Calculated properties

At the SevenNet-l3i5 (machine-learned potential) level, the (11-20) surface of hcp Ir (P63/mmc) (6.9-Å-thick slab) shows an E_surf of 2.41 J m-2.
According to PET-OMat-S (machine-learned potential), the (001) surface of monoclinic Cr3Te4 (6.1-Å-thick slab) has an E_surf of 0.61 J m-2.
At the SCAN level, the (111) surface of antifluorite Mg2Ge (14.7-Å-thick slab) (remark: doubtful: it includes the strain energy of another functional's geometry) shows an E_surf of 0.66 J m-2.
At the PBE+D3 level, the (010) surface of Ag1 Br3 Li2 (C2/m) (18.0-Å-thick slab) shows an E_surf of 0.44 J m-2.
At the PET-OMat-S (machine-learned potential) level, the (110) surface of zinc-blende InSb (F-43m) (6.9-Å-thick slab) shows an E_surf of 0.36 J m-2.
According to PET-OMAD-S (machine-learned potential), the (001) surface of Nb1 P1 S1 (Immm) (17.9-Å-thick slab) has an E_surf of 1.42 J m-2.
At the MACE-MPA-0 (machine-learned potential) level, the (010) surface of frohbergite (FeTe2) (15.6-Å-thick slab) shows an E_surf of 0.54 J m-2.
At the PBE level, the (001) surface of Ag1 Ba1 O2 (Cmcm) (4.4-Å-thick slab) shows an E_surf of 0.58 J m-2.
At the SevenNet-0 (machine-learned potential) level, the (110) surface of C1 Cr2 N1 Nb2 (P4mm) (4.3-Å-thick slab) shows an E_surf of 1.82 J m-2.
At the PBEsol level, the (010) surface of O5 Ru1 W1 (Amm2) (5.9-Å-thick slab) shows an E_surf of 1.07 J m-2.
At the r²SCAN level, the (11-20) surface of 3R-CuGaO2 (4.5-Å-thick slab) shows an E_surf of 1.26 J m-2.
At the PBEsol level, the (11-20) surface of Cd1 Te2 Zn1 (R3m) (6.6-Å-thick slab) shows an E_surf of 0.30 J m-2.
At the LDA level, the (11-20) surface of Cu1 Rh1 (P-6m2) (5.3-Å-thick slab) (remark: doubtful: it includes the strain energy of another functional's geometry) shows an E_surf of 2.49 J m-2.
According to SevenNet-l3i5 (machine-learned potential), the (100) surface of Pd1 Pt1 Si1 (C2/m) (9.8-Å-thick slab) (remark: doubtful) has an E_surf of 1.16 J m-2.
At the r²SCAN level, the (0001) surface of alpha-quartz GeO2 (9.5-Å-thick slab) shows an E_surf of 0.80 J m-2.
At the PET-OMat-S (machine-learned potential) level, the (11-20) surface of Ga1 In2 Sb3 (P3m1) (4.5-Å-thick slab) shows an E_surf of 0.31 J m-2.
At the PET-OMat-S (machine-learned potential) level, the (100) surface of Au5 Pt1 (C2/m) (14.2-Å-thick slab) shows an E_surf of 0.76 J m-2.
According to PBE, the (110) surface of Pb4SSe3 (P4/mmm) (6.0 Å film) (remark: doubtful: it includes the strain energy of another functional's geometry) has an E_surf of 0.17 J m-2.
At the PBEsol level, the (010) surface of Ge2 Ni1 Pd1 (Pmc21) (18.0-Å-thick slab) shows an E_surf of 1.68 J m-2.
According to PET-OMat-S (machine-learned potential), the (110) surface of Co1 Mo1 Ta2 (Fm-3m) (8.8-Å-thick slab) has an E_surf of 2.33 J m-2.
At the PBE level, the (010) surface of Mg2CdZnO4 (Cm) (8.4 Å film) shows an E_surf of 0.96 J m-2.
At the LDA level, the (110) surface of As1 Li1 Se2 (C2/m) (5.4-Å-thick slab) (remark: doubtful: it includes the strain energy of another functional's geometry) shows an E_surf of 0.25 J m-2.
At the LDA level, the (10-11) surface of As3P (R-3m) (5.4 Å film) (remark: doubtful: it includes the strain energy of another functional's geometry) shows an E_surf of 0.38 J m-2.
At the PBE level, the (10-10) surface of Al3 Cu2 (P-3m1) (14.4-Å-thick slab) shows an E_surf of 1.37 J m-2.